wurtzite AlN(0001) capacitor with Ru(0001) electrodes under short-circuit boundary conditions, 16 cation planes thick, hcp Ru strained to fit the film, abrupt single-domain model, planes counted from the interface that the polarization points away from / r2SCAN+rVV10 (remark: not checked against measurements) / mean Bader charge per cation in cation plane 13: 2.40 e / mean Bader charge per cation in cation plane 14: 2.40 e / mean Bader charge per cation in cation plane 15: 2.40 e / mean Bader charge per cation in cation plane 16: 2.28 e